DFT results

[DFT (r2SCAN)] HfNi2Zn3 [P6/mmm]: product of resistivity and electron mean free path along the least favourable axis = 12.4 ×10⁻¹⁶ Ω m²
[DFT (r2SCAN)] La₂YIr₄Ge₃ [P-4m2]: product of resistivity and electron mean free path along the least favourable axis = 24.9 ×10⁻¹⁶ Ω m²
[DFT (r2SCAN)] HfZrSbAs [P63mc]: product of resistivity and electron mean free path along the least favourable axis = 48.6 ×10⁻¹⁶ Ω m²
[DFT (r2SCAN)] Cu₄AgZn₈ [I4/mmm]: product of resistivity and electron mean free path along the least favourable axis = 15.4 ×10⁻¹⁶ Ω m²
[DFT (r2SCAN)] La₂CoIr₄P₃ [P-4m2]: product of resistivity and electron mean free path along the least favourable axis = 64.6 ×10⁻¹⁶ Ω m², current spin polarization = 35 %
[DFT (r2SCAN)] Co3Ni12Rh [P4/mmm]: product of resistivity and electron mean free path along the least favourable axis = 8.03 ×10⁻¹⁶ Ω m², current spin polarization = 47 %
[DFT (r2SCAN)] Y₂Fe₃CoSi₄ [P-4m2]: product of resistivity and electron mean free path along the least favourable axis = 20.2 ×10⁻¹⁶ Ω m², current spin polarization = 1 %
[DFT (r2SCAN)] La₂Ir₄AuGe₃ [P-4m2]: product of resistivity and electron mean free path along the least favourable axis = 54.6 ×10⁻¹⁶ Ω m²
[r2SCAN+rVV10] Ac₂Ni₂I [P-6m2]: product of resistivity and electron mean free path along the least favourable axis = 61.1 ×10⁻¹⁶ Ω m²
[DFT (r2SCAN)] TaMnRuPt [Pmmm]: product of resistivity and electron mean free path along the least favourable axis = 101 ×10⁻¹⁶ Ω m²
[DFT (r2SCAN)] Zr₂Pd₃Au [P4mm]: product of resistivity and electron mean free path along the least favourable axis = 26.9 ×10⁻¹⁶ Ω m²
[DFT (r2SCAN)] BaYMg₂Au₄ [R-3m]: product of resistivity and electron mean free path along the least favourable axis = 32.1 ×10⁻¹⁶ Ω m²
[DFT (r2SCAN)] Ti9In3C2 [P-3m1]: product of resistivity and electron mean free path along the least favourable axis = 31.2 ×10⁻¹⁶ Ω m², current spin polarization = -48 %
[DFT (r2SCAN)] Y₂Co₂In [C2/c]: product of resistivity and electron mean free path along the least favourable axis = 26.8 ×10⁻¹⁶ Ω m²
[DFT (r2SCAN)] Y₃Co₂Sn₇ [Cmmm]: product of resistivity and electron mean free path along the least favourable axis = 47.5 ×10⁻¹⁶ Ω m²
[DFT (r2SCAN)] Sc5MgIn4 [Pmmm]: product of resistivity and electron mean free path along the least favourable axis = 38.0 ×10⁻¹⁶ Ω m²
[DFT (r2SCAN)] ZrTi₂PtN [P4/mmm]: product of resistivity and electron mean free path along the least favourable axis = 15.7 ×10⁻¹⁶ Ω m², current spin polarization = -7 %
[DFT (r2SCAN)] Ta3Nb2In [C2/m]: product of resistivity and electron mean free path along the least favourable axis = 21.5 ×10⁻¹⁶ Ω m²
[DFT (r2SCAN)] Y₃Au₂Si₃ [Cmcm]: product of resistivity and electron mean free path along the least favourable axis = 34.3 ×10⁻¹⁶ Ω m², current spin polarization = 26 %
[DFT (r2SCAN)] V₅Mo₅Cr₂ [C2/m]: product of resistivity and electron mean free path along the least favourable axis = 12.6 ×10⁻¹⁶ Ω m²
[DFT (r2SCAN)] Y₂ZrZn₆ [P6/mmm]: product of resistivity and electron mean free path along the least favourable axis = 24.1 ×10⁻¹⁶ Ω m², current spin polarization = -7 %
[DFT (r2SCAN)] Ti₂MnAg [P4/mmm]: product of resistivity and electron mean free path along the least favourable axis = 15.5 ×10⁻¹⁶ Ω m²
[DFT (r2SCAN)] TmFe₄Ge₂ [Pnnm]: product of resistivity and electron mean free path along the least favourable axis = 22.6 ×10⁻¹⁶ Ω m², current spin polarization = 44 %
[DFT (r2SCAN)] Sc₃PdGe₃ [C2/m]: product of resistivity and electron mean free path along the least favourable axis = 34.7 ×10⁻¹⁶ Ω m²